First-principles data

SrIn$_{5}$O$_{8}$ (space group F-43m) was studied in r²SCAN, where its DOS within ~0.4 eV of E$_{F}$ equals 0.090 states/eV per atom. Si3Bi4 (space group P-43m) (at 2 GPa) was studied in r²SCAN, where its V/N equals 30.0 Å³ per atom. Within r²SCAN, LiCdInTe$_{2}$Se (space group P1) (P1 atomic arrangement with 56% mixed pairs) (remark: doubtful) is found to have a m$_{h}$* (harmonic average over directions) of 0.390 m_e. Within BLYP, ordered Sr$_{0.2}$Ca$_{0.8}$Ag (space group P4/mmm) (biaxial ε$_{∥}$ = +1%, (001) plane) is found to have a DOS within ~0.2 eV of E$_{F}$ of 0.734 states/eV per atom.